First-principles data

## Ti3Mn8Al (P3m1), neutral Mn vacancy (site 1 of 4), 36-atom cell
r²SCAN results
remark: doubtful
spin polarization near EF: 18.62 %
maximum site-projected spin moment: 2.722 Bohr magnetons

## CaSi₃ (No. 139), aluminum substituting for silicon (site 2 of 2), 1/48 substitution
HSE06 results
D(E) averaged from about 0.4 eV below to about 0.4 eV above EF: 0.287 states/eV per atom

## ordered Sr₀.₇₅Ca₀.₂₅S (No. 123), (110) facet, 5.9-Å-thick slab
HSE06 results
EA: 1.45 eV

## Li4ZnN2 (R-3m), (11-20) surface, 7.2 Å film
HSE06 results
EA: 2.09 eV

## Au₄LiPd₂ (No. 71)
PBEsol results
isotropic aggregate VP: 3.659 km s⁻¹
polycrystalline shear wave velocity: 1.604 km s⁻¹
θD^el: 215.4 K

## Rh2ZnSn4 (R-3m)
r2SCAN-L results
remark: doubtful: it includes the strain energy of another functional's geometry
E_f: -0.28 eV atom⁻¹

## HfTe₄ (No. 124), (110) facet, 18.4-Å-thick slab
HSE06 results
D(E) averaged from about 0.2 eV below to about 0.2 eV above EF: 0.095 states/eV per atom

## Al₂MgPt₅ (No. 139), (100) facet, 6.0-Å-thick slab
PBEsol results
surface energy γ: 1.88 J/m2

## NiC2N2S2 (C2/m), neutral C interstitial, 42-atom cell
r2SCAN+rVV10 results
total spin magnetic moment of the cell: 10 Bohr magnetons
maximum site-projected spin moment: 1.490 Bohr magnetons

## Cs2TlAs (P21/m), (010) surface, 5.0 Å film
HSE06 results
ionization energy: 1.74 eV

## NbRu₂V (No. 123)
r2SCAN+rVV10 results
volume per atom: 14.5 Å^3/atom

## AgI (No. 186), neutral missing iodine atom (site 2 of 2), 32-atom host supercell
r2SCAN+D3(BJ)-ATM results
remark: doubtful: the moment doesn't fit the electron count, so bands are partly filled on this k-mesh
calculated largest spacing between adjacent energy levels near the Fermi level: 0.731 eV
calculated E_gap (HOMO-LUMO): 0.000 eV
experiment: undoped AgI (wurtzite, P63mc): band gap = 2.8 eV (300 K)

## Ba2Ta5Nb3O12 (Fmmm)
TM results
remark: doubtful: it includes the strain energy of another functional's geometry
E_f: -2.54 eV atom⁻¹

## Pt2Te3 (R-3m), Cd substituting for Pt (next to 3 Pt and 3 Te), 1 in 16
r²SCAN results
D(E) averaged from about 0.4 eV below to about 0.4 eV above EF: 0.322 states/eV per atom

## enargite-type Cu₃S₄Sb, arsenic substituting for sulfur (site 2 of 3), 1/16 substitution
HSE06 results
D(E) averaged from about 0.4 eV below to about 0.4 eV above EF: 0.149 states/eV per atom

## SrRh2Sn2 (P4/nmm), neutral Sr vacancy, 30-atom cell, from the pure elements
PBEsol results
formation energy E_f: 3.52 eV

## Mg₆TiY (No. 123), lanthanum substituting for yttrium, 1/4 substitution
rVV10 results
remark: doubtful: the run may have ended in a false, metastable or unconverged electronic or spin state
D(E) averaged from about 0.4 eV below to about 0.4 eV above EF: 0.994 states/eV per atom
total spin magnetic moment of the cell: 0.002 Bohr magnetons
maximum site-projected spin moment: 0.000 Bohr magnetons

## AgCrTe2 (R-3m), (11-20) surface, 7.9 Å film
MGGAC results
EA: 5.17 eV

## InSbSn (No. 160), (112̄0) facet, 4.2-Å-thick slab
r2SCAN+SOC results
remark: doubtful
D(E) averaged from about 0.2 eV below to about 0.2 eV above EF: 0.407 states/eV per atom

## CdZn2S3 (Imm2), (100) surface, 5.8 Å film
HSE06 results
ionization energy: 6.60 eV

## Ni₂W, (110)-oriented film, thickness ≈ 11 Å, indexed as {111} in the underlying cubic cell
SOGGA results
work function φ: 5.07 eV

## γ-O₃W
HSE06 results
calculated largest spacing between adjacent energy levels near the Fermi level: 2.670 eV
calculated E_gap (HOMO-LUMO): 2.670 eV
experiment: band gap = 2.75 eV

## FeGeTa (No. 189), (101̄0) facet, 21.4-Å-thick slab
HSE06 results
remark: doubtful
work function φ: 4.03 eV

## Mn₂O₆Zn (No. 162), neutral missing manganese atom, 27-atom host supercell
PBEsol results
D(E) averaged from about 0.4 eV below to about 0.4 eV above EF: 0.413 states/eV per atom
spin polarization near EF: 78.85 %
total spin magnetic moment of the cell: 5 Bohr magnetons
maximum site-projected spin moment: 1.721 Bohr magnetons

## Co₃Fe₂, (0001)-oriented film, ~8 Å thick ({111} of the parent cubic lattice), outermost Co replaced by Pd
optB88-vdW results
D(E) averaged from about 0.2 eV below to about 0.2 eV above EF: 0.838 states/eV per atom
spin polarization near EF: -69.78 %
maximum site-projected spin moment: 2.940 Bohr magnetons

## CPRu₂Y (No. 63), (100) facet, 7.5-Å-thick slab
optB88-vdW results
remark: doubtful: it includes the strain energy of another functional's geometry
surface energy γ: 2.25 J/m2

## ordered HfS₁.₇₅Te₀.₂₅ (No. 6), bismuth substituting for tellurium, 1/4 substitution
r2SCAN+D3(BJ) results
a-axis length: 6.363 Å
cell length b: 3.628 Å
length of lattice vector c: 12.32 Å
average bond length at the dopant site (3 nearest neighbors): 3.043 Å
change in cell volume per atom: 0.182 %

## BiNiZr (No. 63), ultrathin sheet, thickness 1 layer
r2SCAN+D3(BJ) results
calculated band-gap energy: 0.00 eV

## NiAu3 (P4/mmm), neutral C interstitial, 32-atom cell, Au-rich
HSE06 results
remark: doubtful: it includes the strain energy of another functional's geometry
formation energy E_f: 0.99 eV

## InLaSc (No. 129), zinc substituting for indium, 1/8 substitution
PBEsol results
D(E) averaged from about 0.4 eV below to about 0.4 eV above EF: 1.287 states/eV per atom

## GeTa (No. 198), (001) facet, 5.1-Å-thick slab
HSE06 results
calculated band-gap energy: 0.00 eV

## CuGaLa (No. 189)
HSE06 results
D(E) averaged from about 0.2 eV below to about 0.2 eV above EF: 0.510 states/eV per atom